DFT results

We ran CHGNet 0.3.0+D3(BJ) (machine-learned potential) on tetragonal SrZrO$_{3}$ in No. 140 (+2.4% equibiaxial strain in (001)) and found that its total energy per atom referenced to zero strain is 11.79 meV/atom and its avg. in-plane stress (+ = tension) is 5.569 GPa.